{"formula": "AuCu3-type ScIn3", "sg": "Pm-3m", "case": "r2SCAN structure", "xc": "LAK + Boltzmann transport with a constant mean free path", "remark": "the same calculation in r2SCAN missed its lab check", "Hall carrier density at 295 K from the absolute value of the average Hall coefficient [×10²² cm⁻³]": 2.34, "μ_Hall/ℓ (T = 295 K, MFP ℓ in nm) [cm²/(V s)]": 2.23}
{"formula": "amorphous SiO2 with 4.1 OH per nm²", "case": "band of the bend of CH bonded to two C and Hf (the 2nd highest in wavenumber of 6 such; one mode per cell) at the reacting site after the step O-H* + O-Hf(C5H5)(NMe2)2* → (O)2Hf(C5H5)(NMe2)* + HNMe2 (earlier: HfCp(NMe2)3 binds at O-H and loses NMe2 as HNMe2), 1.5 nm² cell", "xc": "rev-vdW-DF2", "remark": "such values missed their lab check in r2SCAN+rVV10; one small patch, and a learned potential made the glass; the product may have lower forms", "vibrational frequency in the harmonic approximation [cm^-1]": 1245}
{"formula": "ZrO2", "sg": "P42/nmc", "case": "Pt on Zr's site", "xc": "DD-RSH-CAM", "remark": "a further charge may be stable; the carriers may be the host's own; a charge may not be stable", "most positive thermodynamically stable charge state [e]": 6}
{"formula": "native oxide of tungsten, modeled as amorphous WO3 with 4.1 OH per nm²", "case": "reaction Hf(NMe2)4 → HfC8H24N4(H2)* (in which the surface's O-H bond parts, with what it took from the surface in brackets; Hf(NMe2)4 = tetrakis(dimethylamido)hafnium) at a full inhibitor layer of acetic acid (bound by AcOH + OH* → C2H3O2* + H2O; 3.4 per nm²), less one molecule per cell,, 1.46 nm² cell, gas at 10 Pa", "xc": "transition-state theory on rev-vdW-DF2//r2SCAN+rVV10", "remark": "not checked against measurements; one patch of a glass that a learned potential made; with estimated vibrations", "common logarithm of the net per-site reaction rate in s⁻¹ at 150 °C, competition from other reactions ignored": -0.7, "common logarithm of the net per-site reaction rate in s⁻¹ at 250 °C, competition from other reactions ignored": -1.6, "common logarithm of the net per-site reaction rate in s⁻¹ at 350 °C, competition from other reactions ignored": -2.2}